AlB2-type ThNi2, compare: structure
functional: PBEsol against the same structure
energy in PBEsol above the lower structure in its try's report: 41 meV per atom

NaCdAs (P4/nmm), compare: structure
functional: PBEsol against the same structure relaxed again
energy in PBEsol above the lower structure in its try's report: 20 meV per atom